Simulation summary

| compound | system | theory | remark | highest harmonic wavenumber of the defect with the host atoms frozen [cm^-1] | QTAIM charge of that Cl atom [e] |
|---|---|---|---|---|---|
| Cl on O's site in amorphous InGaZnO4 (cooled at 270 K/ps) | charge -1, as a chloride ion, with two electrons trapped near it, with Cl bonded to Ga at 2.26 Å, Zn at 2.47 Å, Zn at 2.81 Å | r2SCAN | a learned potential made the glass; in a larger cell the conduction band may take its electrons | 285 | -0.66 |